Calculated properties

Within DFT-PBEsol, Rh8Li3ZnGe4 (space group I4/mmm) is found to have a bulk modulus B0 of 162 GPa. Nb3CoNi2Si3 (space group P3m1) ((0001) biaxial strain, ε = -1%) was studied in v2-sregTM (remark: doubtful: the average over energy may be far from the value at the Fermi level itself, and can even change the other way), where its DOS within ~0.2 eV of EF equals 0.534 states/eV per atom. Li2YScTe4 (space group P-1) was studied in DFT (r2SCAN), where its crystallographic density Dx equals 5.018 g/cm3, its mean nearest-neighbour (NN) spacing equals 2.957 Å, its a-axis lattice constant equals 8.470 Å, its cell length b equals 8.477 Å and its c-axis lattice parameter equals 8.497 Å. Hf2Co3Ge (space group P6_3/mmc) was studied in DFT-PBEsol, where its enthalpy of formation equals -0.57 eV/atom. NaScAg2Cl6 (space group R3) (at 6 GPa) was studied in DFT (r2SCAN) (remark: doubtful), where its directionally averaged hole effective mass (harmonic mean) equals 4.942 m0. ScAg3As2O8 (space group C2/m) ((100) biaxial strain, ε = +0.8%) was studied in hybrid DFT (HSE06), where its electron effective mass m* equals 0.39 m0. Pb4CdSe2Te3 (space group I4mm) was studied in mTASK, where its directionally averaged hole effective mass (harmonic mean) equals 0.216 m0. MgIrRhAl (space group F-43m) was studied in PBEsol+DMFT, where its maximum PM-phase persistent d-shell moment equals 0.042 μ_B, its largest unscreened (instantaneous) d-shell local moment equals 1.077 μ_B and its mass enhancement factor equals 1.038.